DFT results

beta-Ga2O3 (C2/m), Li on Ga's site next to S on O's site, charge +1, spin 1/2, on the Ga site with 4 O at a mean 1.84 Å and the O site with 3 Ga at a mean 1.91 Å, about C1 symmetry by r²SCAN on HSE06 geometries (remark: this charge is never the stable one) → total spin-up minus spin-down population of the Ga atoms 0.02 electrons, total spin-up minus spin-down population of the Li atoms 0.00 electrons, total spin-up minus spin-down population of the O atoms 0.36 electrons, total spin-up minus spin-down population of the S atoms 0.63 electrons